First-principles data

- wurtzite-structure GaN containing 37.5 at.% magnesium and 12.5 at.% tungsten relative to total cations, fully relaxed, one Ga24Mg18W6N48 SQS, lowest unconstrained polarization switching pathway found for 48 f.u.: r2SCAN (remark: not checked against measurements) switching barrier Eb 59.4 meV per formula unit
- wurtzite-structure AlN containing 4.17 at.% beryllium and 4.17 at.% zirconium relative to total cations, fully relaxed, one Al44Be2Zr2N48 SQS, lowest unconstrained polarization switching pathway found for 48 f.u.: HSE06 on r²SCAN+rVV10 geometries (remark: not checked against measurements) switching barrier Eb 79.0 meV per formula unit
- polar orthorhombic (Pca21) HfO2 with Er on 6.25% of the cation sites and compensating vacancies on 1.56% of the O sites, (111)-oriented film at +2% epitaxial strain, biaxial, one Hf30Er2O63 special quasirandom structure, uniform switching through the Pbcm phase, oxygen ions passing through the cation planes: LDA (remark: not checked against measurements) switching barrier Eb 175.8 meV per formula unit, energy of the switched state referenced to the as-built state, dopants staying on the same sites -3.4 meV per formula unit, ferroelectric polarization Ps along c, half of the total reversal 2P_s 69.6 μC cm⁻²
- wurtzite-structure GaN containing 2.08 at.% lithium and 4.17 at.% titanium relative to total cations, fully relaxed, one Ga45Ti2LiN48 SQS, lowest unconstrained polarization switching pathway found for 48 f.u.: LDA (remark: not checked against measurements) switching barrier Eb 111.4 meV per formula unit
- wurtzite-structure GaN containing 4.17 at.% beryllium and 4.17 at.% germanium relative to total cations, σ = 0, Ga44Be2Ge2N48 SQS (one configuration), homogeneous P reversal, wurtzite → h-BN-like → inverted wurtzite: r²SCAN+rVV10 (remark: not checked against measurements) switching barrier Eb 479.9 meV per formula unit, energy of the switched state referenced to the as-built state, dopants staying on the same sites -0.7 meV per formula unit, ferroelectric polarization Ps along c, half of the total reversal 2P_s 135.5 μC cm⁻²
- polar orthorhombic (Pca21) Hf0.5Zr0.5O2 with Y on 3.12% of the cation sites and F on 1.56% of the anion sites, stress-free, one quasi-random Zr16Hf15YO63F cell, uniform polarization reversal through the tetragonal structure: HSE06 on r²SCAN+rVV10 geometries (remark: not checked against measurements) switching barrier Eb 57.8 meV per formula unit
- wurtzite AlN doped with 16.7% Y on the cation sites, with the dopants aligned in continuous columns along the c axis, mechanically free, Al40Y8N48 cell, homogeneous polarity inversion along the layered hexagonal pathway: LDA (remark: not checked against measurements) switching barrier Eb 257.7 meV per formula unit, energy of the switched state referenced to the as-built state, dopants staying on the same sites -0.1 meV per formula unit
- o-ZrO2 (Pca2_1) anion-doped with S on 6.25% of the anion sublattice, Zr32O60S4 simulation cell under stress-free conditions, homogeneous 180° switching through the Pbcm structure with oxygen crossing the metal-atom planes: r²SCAN+rVV10 (remark: not checked against measurements) switching barrier Eb 65.6 meV per formula unit, energy of the switched state referenced to the as-built state, dopants staying on the same sites -0.2 meV per formula unit, ferroelectric polarization Ps along c, half of the total reversal 2P_s 51.5 μC cm⁻²
- polar Pca2₁ phase of HfO2 with 6.25 cat.% La and 6.25 cat.% Ta, (001) film, -2% biaxial strain, Hf28La2Ta2O64 SQS cell, homogeneous polarization switching via the tetragonal phase: HSE06 on r²SCAN+rVV10 geometries (remark: not checked against measurements) switching barrier Eb 59.9 meV per formula unit
- wurtzite-structure AlN containing 16.7 at.% calcium and 16.7 at.% silicon relative to total cations, (0001) film, biaxial strain ε = +1%, one Al32Ca8Si8N48 quasirandom cell, lowest-lying unconstrained +P to −P path found, 48 f.u.: LDA (remark: not checked against measurements) switching barrier Eb 63.6 meV per formula unit
- polar orthorhombic (Pca21) ZrO2 with La on 6.25% of the cation sites and Nb on 6.25% of the cation sites, (001) film at -2% biaxial strain, one quasi-random Zr28La2Nb2O64 cell, uniform polarization reversal with the polar and spacer layers swapping roles: LDA (remark: not checked against measurements) switching barrier Eb 22.7 meV per formula unit, energy of the switched state referenced to the as-built state, dopants staying on the same sites -2.5 meV per formula unit, ferroelectric polarization Ps along c, half of the total reversal 2P_s 58.7 μC cm⁻²
- polar orthorhombic (Pca21) Hf0.5Zr0.5O2 with Al on 6.25% of the cation sites and Cl on 3.12% of the anion sites, stress-free, one quasi-random Hf15Zr15Al2O62Cl2 cell, uniform polarization reversal with oxygen crossing the cation planes, through Pbcm: HSE06 on r²SCAN+rVV10 geometries (remark: not checked against measurements) switching barrier Eb 165.1 meV per formula unit
- wurtzite AlN with B on 8.33% of the cation sites and Y on 8.33% of the cation sites, stress-free, one quasi-random Al40B4Y4N48 cell, uniform polarization reversal through the layered hexagonal structure: r²SCAN+rVV10 (remark: not checked against measurements) switching barrier Eb 273.2 meV per formula unit, energy of the switched state referenced to the as-built state, dopants staying on the same sites -8.7 meV per formula unit
- wurtzite GaN with Mg on 8.33% of the cation sites and Sn on 8.33% of the cation sites, stress-free, one quasi-random Ga40Mg4Sn4N48 cell, lowest unconstrained path found for polarization reversal in 48 formula units: HSE06 on r²SCAN+rVV10 geometries (remark: not checked against measurements) switching barrier Eb 102.3 meV per formula unit
- polar Pca2₁ phase of HfO2 with 12.5 cat.% Sc and 6.25 cat.% W, zero stress, one Hf26Sc4W2O64 SQS supercell, coherent switching path through the t-phase: LDA (remark: not checked against measurements; the tetragonal structure is distorted) switching barrier Eb 57.3 meV per formula unit, energy of the switched state referenced to the as-built state, dopants staying on the same sites -0.7 meV per formula unit, ferroelectric polarization Ps along c, half of the total reversal 2P_s 55.1 μC cm⁻²
- wurtzite-structure AlN containing 8.33 at.% zinc and 8.33 at.% zirconium relative to total cations, (0001) film, biaxial strain ε = -2%, one Al40Zn4Zr4N48 quasirandom cell, lowest-lying unconstrained +P to −P path found, 48 f.u.: PBEsol (remark: not checked against measurements) switching barrier Eb 90.6 meV per formula unit
- wurtzite-structure AlN containing 4.17 at.% lithium and 8.33 at.% hafnium relative to total cations, fully relaxed, one Al42Hf4Li2N48 SQS, lowest unconstrained polarization switching pathway found for 48 f.u.: r2SCAN (remark: not checked against measurements) switching barrier Eb 68.7 meV per formula unit
- polar Pca2₁ phase of ZrO2 with 3.12 cat.% Ge and 3.12 cat.% Ce, fully relaxed, one Zr30GeCeO64 SQS, lowest unconstrained polarization switching pathway found for 32 f.u.: PBEsol (remark: not checked against measurements) switching barrier Eb 15.3 meV per formula unit
- polar Pca2₁ phase of HfO2 with 9.38 cat.% La and 9.38 cat.% V, fully relaxed, one Hf26La3V3O64 SQS, lowest unconstrained polarization switching pathway found for 32 f.u.: LDA (remark: not checked against measurements; the polar phase is strongly distorted; the path passes a structure below both polar states) switching barrier Eb 26.9 meV per formula unit
- wurtzite-structure GaN containing 12.5 at.% magnesium and 12.5 at.% germanium relative to total cations, fully relaxed, one Ga36Mg6Ge6N48 SQS, lowest unconstrained polarization switching pathway found for 48 f.u.: PBEsol (remark: not checked against measurements) switching barrier Eb 98.0 meV per formula unit
- wurtzite-structure GaN containing 16.7 at.% calcium and 16.7 at.% hafnium relative to total cations, film orientation (0001), biaxial strain 0%, one Ga32Ca8Hf8N48 SQS, switching path: uniform, via layered hexagonal: r²SCAN+rVV10 (remark: not checked against measurements) switching barrier Eb 338.3 meV per formula unit, energy of the switched state referenced to the as-built state, dopants staying on the same sites -2.9 meV per formula unit, ferroelectric polarization Ps along c, half of the total reversal 2P_s 114.3 μC cm⁻²
- wurtzite AlN with Be on 8.33% of the cation sites and Ti on 8.33% of the cation sites, stress-free, one quasi-random Al40Be4Ti4N48 cell, uniform polarization reversal through the layered hexagonal structure: r2SCAN (remark: not checked against measurements) switching barrier Eb 169.1 meV per formula unit, energy of the switched state referenced to the as-built state, dopants staying on the same sites -2.0 meV per formula unit, ferroelectric polarization Ps along c, half of the total reversal 2P_s 131.6 μC cm⁻²
- polar orthorhombic (Pca21) Hf0.25Zr0.75O2 with Ba on 3.12% of the cation sites and compensating vacancies on 1.56% of the O sites, zero external stress, one special quasi-random Zr24Hf7BaO63 cell, domain-wall-free switching with interchange of the spacer and polar layers: r2SCAN (remark: not checked against measurements) switching barrier Eb 56.9 meV per formula unit, energy of the switched state referenced to the as-built state, dopants staying on the same sites 24.6 meV per formula unit, ferroelectric polarization Ps along c, half of the total reversal 2P_s 46.6 μC cm⁻²
- wurtzite-structure GaN containing 25 at.% calcium and 12.5 at.% niobium relative to total cations, fully relaxed, one Ga30Ca12Nb6N48 SQS, lowest unconstrained polarization switching pathway found for 48 f.u.: r2SCAN (remark: not checked against measurements) switching barrier Eb 49.6 meV per formula unit
- O-deficient orthorhombic Pca2_1 Hf0.5Zr0.5O2 with uncompensated vacancies on 3.12% of the O sites, (111)-oriented film at +2% epitaxial strain, biaxial, one Hf16Zr16O62 special quasirandom structure, uniform switching through the Pbcm phase, oxygen ions passing through the cation planes: r²SCAN+rVV10 (remark: not checked against measurements) switching barrier Eb 150.6 meV per formula unit, energy of the switched state referenced to the as-built state, dopants staying on the same sites -3.1 meV per formula unit, ferroelectric polarization Ps along c, half of the total reversal 2P_s 69.0 μC cm⁻², out-of-plane spontaneous polarization 39.5 μC cm⁻²
- polar orthorhombic (Pca21) Hf0.5Zr0.5O2 with Sc on 12.5% of the cation sites and compensating vacancies on 3.12% of the O sites, (111) film, 0% biaxial strain, Hf14Zr14Sc4O62 SQS cell, homogeneous polarization switching via the tetragonal phase: LDA (remark: not checked against measurements) switching barrier Eb 19.1 meV per formula unit, energy of the switched state referenced to the as-built state, dopants staying on the same sites 8.9 meV per formula unit, ferroelectric polarization Ps along c, half of the total reversal 2P_s 41.5 μC cm⁻²
- polar Pca2₁ phase of HfO2 with 3.12 cat.% Ba and 3.12 cat.% Mo, zero stress, one Hf30BaMoO64 SQS supercell, coherent switching path through the t-phase: HSE06 on r²SCAN+rVV10 geometries (remark: not checked against measurements) switching barrier Eb 40.1 meV per formula unit
- wurtzite AlN:Zr with 6.25% cation-site substitution and 2.08% of cation sites vacant for charge compensation, film orientation (0001), biaxial strain +2%, one Al44Zr3N48 SQS, switching path: uniform, via layered hexagonal: r²SCAN+rVV10 (remark: not checked against measurements) switching barrier Eb 201.2 meV per formula unit, energy of the switched state referenced to the as-built state, dopants staying on the same sites 0.1 meV per formula unit, ferroelectric polarization Ps along c, half of the total reversal 2P_s 115.3 μC cm⁻²
- wurtzite-structure GaN containing 25 at.% magnesium and 25 at.% germanium relative to total cations, σ = 0, Ga24Mg12Ge12N48 SQS (one configuration), homogeneous P reversal, wurtzite → h-BN-like → inverted wurtzite: PBEsol (remark: not checked against measurements) switching barrier Eb 351.0 meV per formula unit, energy of the switched state referenced to the as-built state, dopants staying on the same sites 14.9 meV per formula unit, ferroelectric polarization Ps along c, half of the total reversal 2P_s 129.5 μC cm⁻²
- wurtzite GaN with Be on 12.5% of the cation sites and Ge on 12.5% of the cation sites, stress-free, one quasi-random Ga36Be6Ge6N48 cell, uniform polarization reversal through the layered hexagonal structure: PBEsol (remark: not checked against measurements) switching barrier Eb 435.3 meV per formula unit, energy of the switched state referenced to the as-built state, dopants staying on the same sites 0.9 meV per formula unit, ferroelectric polarization Ps along c, half of the total reversal 2P_s 137.8 μC cm⁻²
- polar orthorhombic (Pca21) HfO2 with Sr on 3.12% of the cation sites and compensating vacancies on 1.56% of the O sites, (001) film at +2% biaxial strain, one quasi-random Hf31SrO63 cell, lowest unconstrained path found for polarization reversal in 32 formula units: r2SCAN (remark: not checked against measurements; the path passes a structure below both polar states; its saddle is one of uniform reversal) switching barrier Eb 13.4 meV per formula unit
- wurtzite AlN with Zn on 16.7% of the cation sites and Si on 16.7% of the cation sites, (0001) film at -2% biaxial strain, one quasi-random Al32Zn8Si8N48 cell, uniform polarization reversal through the layered hexagonal structure: PBEsol (remark: not checked against measurements) switching barrier Eb 599.4 meV per formula unit, energy of the switched state referenced to the as-built state, dopants staying on the same sites 0.4 meV per formula unit, ferroelectric polarization Ps along c, half of the total reversal 2P_s 146.9 μC cm⁻²